DFT results

Crystal & Space group & Functional & Remark & Formation energy referenced to the F-43m phases of AlAs and AlP [meV per atom] \\
\hline
ordered AlAs$_{0.5}$P$_{0.5}$ & P-4m2, #115 & PBE & doubtful: it includes the strain energy of another functional's geometry & 7.641 \\